Simulation summary

amorphous In2O3, O atom (bonded to 3 In at 2.04 to 2.11 Å) (the higher in coupling of 2 such), defect-free, quenched sample 5 by LAK on r²SCAN geometries (remark: such values missed their lab check; a learned potential made the glass) → nuclear quadrupole coupling constant C_Q of ¹⁷O 4.96 MHz